First-principles data

monoclinic Sm2Mo2C3 [C2/m, no. 12] by r²SCAN -> magnetic moment per atom 1.6 μB/atom
CaCo4As2, (100) film, about 14 Å thick (on the ordered crystal's own axes), with Bi for the outermost As by r²SCAN -> magnetic moment per atom 0.8 μB/atom
monoclinic Fe2Co3Ni4 (100) [C2/m, no. 12], 10.0 Å film by TM -> magnetic moment per atom 1.5 μB/atom
PuBi [Fm-3m] by PBEsol+SOC (remark: not the ground state) -> magnetic moment per atom 2.4 μB/atom
cubic Co3In [Pm-3m, no. 221] by r²SCAN -> magnetic moment per atom 1.3 μB/atom
LuY2Co9 [R-3m] by GGA-PBEsol -> magnetic moment per atom 0.8 μB/atom
orthorhombic EuHfS3 (100) [Pnma, no. 62], 14.1 Å film by GGA-PBEsol -> magnetic moment per atom 1.4 μB/atom
BaFeSi3 [I4mm], (100) surface, 8.5 Å film by HSE -> magnetic moment per atom 0.5 μB/atom